First-principles data

L10 CoPt [P4/mmm, #123]; PBEsol+DMFT; maximum dynamically screened moment of a d shell in the paramagnetic state 1.415 Bohr magnetons; highest instantaneous on-site magnetic moment of the d electrons 1.851 Bohr magnetons
orthorhombic Al$_3$CoCu$_2$Sc$_2$Zr [Amm2, #38], neutral vacancy on the scandium sublattice, 36-site supercell, all Δμ = 0 relative to the elemental phases; r2SCAN meta-GGA; formation energy E$_f$ 3.6 eV